crystal, space group, case, functional, remark, isotropic ²⁹Si hyperfine coupling a [MHz], axial ²⁹Si hyperfine coupling b (A∥ = a + 2b) [MHz]
4H-silicon carbide, -, "pair made of a nitrogen dopant on a carbon site and nitrogen at an interstitial site, 4H polytype, charge +1, spin 1/2, on the quasi-cubic site of C, about Cs symmetry, nucleus: Si with 1 N at 1.72 Å and 3 C at 1.84 to 1.90 Å, 2.51 Å from the atom with the most spin", HSE06, the isotropic part lacks core polarization, -70.4, -4.54
diamond cubic silicon, -, "osmium at an interstitial site, charge -1, spin 1/2, about D2d symmetry, nucleus: Si with 4 Si at 2.35 to 2.36 Å, 5.95 Å from the atom with the most spin, mean of 4 alike", PBEsol on HSE06 geometries, the isotropic part lacks core polarization, 1.26, -0.08
alpha-quartz silica, "P3221, #154", "vanadium dopant on a silicon site, charge -1, spin 1, about C2 symmetry, nucleus: Si with 4 O at 1.58 to 1.63 Å, 3.16 Å from the atom with the most spin, mean of 2 alike, the higher in isotropic coupling's size of 2 such", DD-PBE0 on HSE06 geometries, the isotropic part lacks core polarization, -5.21, -0.76
β-silicon nitride, -, "platinum dopant on a silicon site, charge -3, spin 1/2, about C1 symmetry, nucleus: Si with 4 N at 1.66 to 1.77 Å, 3.26 Å from the atom with the most spin", r2SCAN on HSE06 geometries, the isotropic part lacks core polarization, 7.22, -1.61
Si2N2O, Cmc21, "Ti on Si's site, charge -2, spin 1, about C1 symmetry, nucleus: Si with 1 O at 1.64 Å and 3 N at 1.64 to 1.75 Å, 3.01 Å from the atom with the most spin", HSE06, this charge is never the stable one; the ground state is unsure; the isotropic part lacks core polarization, -14.8, -0.54